Simulation summary

Q: What does ωB97M-V without VV10//ωB97X-D3(BJ) give for gaseous GaMe2(CH2Ph) (name: (benzyl)dimethylgallium) (remark: not checked against measurements)?
A: The mean static electronic polarizability is 20.4 Å³.

Q: What does ωB97M-V without VV10//ωB97X-D3(BJ) give for gaseous AlH(SiH3) (name: hydrido(silyl)aluminium) (remark: not checked against measurements)?
A: The mean static electronic polarizability is 11.4 Å³.

Task: estimate the ωB97M-V without VV10//ωB97X-D3(BJ) result for gaseous Se(vinyl)Cl (name: chloro(vinyl)selenium) (remark: not checked against measurements).
Answer: mean static electronic polarizability 10.2 Å³

Q: What does ωB97M-V without VV10//ωB97X-D3(BJ) give for gaseous TaMeCl3 (name: trichloro(methyl)tantalum) (remark: not checked against measurements)?
A: The mean static electronic polarizability is 14.7 Å³.

Q: What does ωB97M-V without VV10//ωB97X-D3(BJ) give for gaseous Si(NMe2) (name: (dimethylamido)silicon) (remark: not checked against measurements)?
A: The mean static electronic polarizability is 11.1 Å³.

Task: estimate the ωB97M-V without VV10//ωB97X-D3(BJ) result for gaseous Ni(CO)4 (name: tetracarbonylnickel) (remark: not checked against measurements).
Answer: mean static electronic polarizability 12.9 Å³

Task: estimate the ωB97M-V without VV10//ωB97X-D3(BJ) result for gaseous SFBr (name: bromofluorosulfur) (remark: not checked against measurements).
Answer: mean static electronic polarizability 6.68 Å³

Q: What does ωB97M-V without VV10//ωB97X-D3(BJ) give for gaseous TiCl4(NMe3) (name: tetrachloro(trimethylamine)titanium) (remark: not checked against measurements)?
A: The mean static electronic polarizability is 21.1 Å³.

Task: estimate the ωB97M-V without VV10//ωB97X-D3(BJ) result for gaseous HfHCl (name: chlorohydridohafnium) (remark: not checked against measurements; spin-contaminated).
Answer: mean static electronic polarizability 11.9 Å³

Task: estimate the ωB97M-V without VV10//ωB97X-D3(BJ) result for gaseous SiPh(OMe) (name: methoxo(phenyl)silicon) (remark: not checked against measurements).
Answer: mean static electronic polarizability 18.1 Å³

Q: What does ωB97M-V without VV10//ωB97X-D3(BJ) give for gaseous Ge(CH2Ph)Cl3 (name: (benzyl)trichlorogermane) (remark: not checked against measurements)?
A: The mean static electronic polarizability is 22.6 Å³.

Task: estimate the ωB97M-V without VV10//ωB97X-D3(BJ) result for gaseous SeOF (name: fluorooxoselenium) (remark: not checked against measurements).
Answer: mean static electronic polarizability 4.54 Å³